First-principles data

| compound | space group | case | theory | remark | enthalpy of formation [eV/atom] |
|---|---|---|---|---|---|
| monoclinic CdK2GeSe3S | P2 | - | HSE | - | -0.91 |
| Co5PdFe2 | R3m | - | r²SCAN | - | 0.04 |
| orthorhombic CdAlHg6Ca8 | Cmmm | - | vdW-DF-C09 | doubtful: it includes the strain energy of another functional's geometry | -0.56 |
| Ag3HfCl7 | Cm | - | AM05 | doubtful: it includes the strain energy of another functional's geometry | -1.03 |
| tetragonal MnK2Cl4Br2 | I4/mmm | - | WC | doubtful: it includes the strain energy of another functional's geometry | -1.50 |
| hexagonal AlSnIr2Zr2 | P-6m2 | - | LDA | doubtful: it includes the strain energy of another functional's geometry | -0.71 |
| triclinic C4H8N3O4As | P1 | - | RPA@r2SCAN | - | -0.46 |
| rhombohedral MgB2GeO6 | R-3 | - | TM | - | -2.37 |
| ReMoPBi3 | Cm | - | GGA-PBEsol | - | 0.31 |
| Zr2GeP3 | P-4m2 | - | LDA | doubtful: it includes the strain energy of another functional's geometry | -1.00 |
| tetragonal Sr4Sb2S | I4/mmm | - | SevenNet-l3i5 (machine-learned potential) | - | -1.28 |
| tetragonal Ni2ZrAs2 | I4/mmm | - | GGA-PBEsol | - | -0.59 |
| tetragonal In4AlP3Bi2 | I-4m2 | - | vdW-DF2 | - | -0.12 |
| monoclinic W2Ta3 | C2/m | - | PET-OMat-S (machine-learned potential) | - | -0.07 |
| rhombohedral Al2Zr5C3 | R-3m | - | MACE-MPA-0 (machine-learned potential) | - | -0.74 |
| K2Li2TiSe4 | C222 | - | LDA | doubtful: it includes the strain energy of another functional's geometry | -1.25 |
| triclinic In3Lu3Se2S4 | P1 | - | LDA | doubtful: it includes the strain energy of another functional's geometry | -1.37 |
| CsCdSb | P63mc | - | TPSS | - | -0.31 |
| hexagonal RuPbO3 | P6_3/mmc | - | r²SCAN | - | -1.10 |
| monoclinic GaRbP | C2/m | - | WC | - | -0.40 |
| trigonal RuCoFeGe | P3m1 | P3m1 order with 67% unlike pairs | LDA | doubtful: it includes the strain energy of another functional's geometry | -0.09 |
| orthorhombic ZrCuNaTe3 | Cmcm | - | SevenNet-0 (machine-learned potential) | - | -0.77 |
| monoclinic Sn2GeSe3 | C2/c | - | MS1 | doubtful: it includes the strain energy of another functional's geometry | -0.27 |
| orthorhombic Au5Mn | Cmmm | - | PET-OMat-S (machine-learned potential) | - | -0.07 |